Simulation summary

At the hybrid DFT (HSE06) level, the Mg<sub>2</sub>Tl(10-10) surface (P-62m, hexagonal) (14.1 Å thick layer) (remark: doubtful: it includes the strain energy of another functional's geometry) shows a surface energy of 0.6 J/m2.
According to DFT (PBEsol), the (0001) facet of Na<sub>3</sub>Bi (sodium bismuthide) (P-3c1, trigonal) (14.4 Å thick layer) has a surface energy of 0.3 J/m2.
According to PET-OMat-S (machine-learned potential), the (100) surface of Ca2SnS4 (Pbam) (14.1 Å film) has a surface energy of 0.8 J/m2.
At the r2SCAN+D3(BJ)-ATM level, the (100) surface of InGa2As3 (C2) (18.4 Å film) shows a surface energy of 0.8 J/m2.
According to MACE-MPA-0 (machine-learned potential), the AlB<sub>5</sub>N<sub>6</sub>(100) surface (C2, monoclinic) (4.0 Å thick layer) has a surface energy of 1.9 J/m2.
According to PET-OMat-S (machine-learned potential), the CeRhPb(10-10) surface (P-62m, hexagonal) (13.1 Å thick layer) has a surface energy of 0.8 J/m2.
At the PBEsol+SOC level, the Fe<sub>3</sub>Sn(10-10) surface (P6<sub>3</sub>/mmc, hexagonal) (4.6 Å thick layer) shows a surface energy of 1.4 J/m2.
At the DFT (PBEsol) level, the CaCoF<sub>4</sub>(001) surface (I4<sub>1</sub>/a, tetragonal) (5.5 Å thick layer) shows a surface energy of 0.5 J/m2.
According to PET-OMAD-S (machine-learned potential), the (010) surface of MoIr5 (C2/m) (7.7 Å film) has a surface energy of 3.2 J/m2.
According to r2SCAN+rVV10, the Y<sub>4</sub>ZnGa<sub>3</sub>(100) surface (Imm2, orthorhombic) (4.0 Å thick layer) has a surface energy of 1.4 J/m2.
At the r2SCAN+rVV10 level, the IrRhNi<sub>2</sub>(100) surface (I-4m2, tetragonal) (5.4 Å thick layer) shows a surface energy of 3.1 J/m2.
At the MACE-MPA-0 (machine-learned potential) level, the TiAs2-type hafnium diantimonide(010) surface (11.2 Å thick layer) shows a surface energy of 0.6 J/m2.
At the DFT (r2SCAN) level, the MoRuGe(11-20) surface (P-6m2, hexagonal) (8.4 Å thick layer) shows a surface energy of 2.3 J/m2.
According to PET-OMat-S+D3(BJ) (machine-learned potential), the Al<sub>2</sub>AsSb(11-20) surface (P3m1, trigonal) (10.4 Å thick layer) has a surface energy of 0.7 J/m2.
At the HISS level, the D019 Ti<sub>3</sub>Sn(10-11) surface (10.3 Å thick layer) (remark: doubtful: it includes the strain energy of another functional's geometry) shows a surface energy of 2.1 J/m2.
According to DFT (PBEsol), the CaMg<sub>4</sub>Ag<sub>2</sub>(001) surface (P4<sub>2</sub>/mnm, tetragonal) (11.3 Å thick layer) has a surface energy of 0.9 J/m2.